DFT results

TaMo (Pm-3m) | GGA-PBEsol | ΔH<sub>f</sub>: -0.19 eV/atom
SrSiS3 (R3m) | rev-vdW-DF2 | ΔH<sub>f</sub>: -0.75 eV/atom
ordered Sc<sub>0.75</sub>Al<sub>0.25</sub>N (P4/mmm) | r²SCAN | ΔH<sub>f</sub>: -1.91 eV/atom
Pt<sub>2</sub>Ni<sub>6</sub>GeSi<sub>3</sub> (Pm) | vdW-DF-C09 (remark: doubtful: it includes the strain energy of another functional's geometry) | ΔH<sub>f</sub>: -0.50 eV/atom
La2Ti2O5Se (P4/mmm) | GGA-PBEsol | ΔH<sub>f</sub>: -2.90 eV/atom
AlBNSb (P-6m2) | PET-MAD-S 1.6+D3(BJ) (machine-learned potential) | ΔH<sub>f</sub>: 0.28 eV/atom
MgZn5Te6 (Cm) | MACE-MPA-0 (machine-learned potential) | ΔH<sub>f</sub>: -0.56 eV/atom
PbZnSe<sub>2</sub> (P3m1) | rev-vdW-DF2 | ΔH<sub>f</sub>: -0.48 eV/atom
MgSnSe<sub>2</sub> (P4mm) | rev-vdW-DF2 | ΔH<sub>f</sub>: -0.60 eV/atom
TaNbWC<sub>3</sub> (Imm2) | GGA-PBEsol | ΔH<sub>f</sub>: -0.38 eV/atom
Y2TaPO8 (Cm) | GGA-PBE | ΔH<sub>f</sub>: -2.83 eV/atom
La<sub>2</sub>ZnMoO<sub>6</sub> (R-3) | GGA-PBE | ΔH<sub>f</sub>: -2.54 eV/atom
Li<sub>2</sub>V<sub>3</sub>BiO<sub>8</sub> (C2/c) | PBE+U | ΔH<sub>f</sub>: -2.30 eV/atom
ordered Sn<sub>0.5</sub>Ge<sub>0.5</sub>Se<sub>2</sub> (Cmmm) | GGA-PBEsol | ΔH<sub>f</sub>: -0.04 eV/atom
Be5CdO6 (Cm) | r²SCAN (remark: doubtful: it includes the strain energy of another functional's geometry) | ΔH<sub>f</sub>: -2.53 eV/atom
PbSi<sub>4</sub>C<sub>3</sub>Ge<sub>2</sub> (P3m1) | GGA-PBE | ΔH<sub>f</sub>: 0.14 eV/atom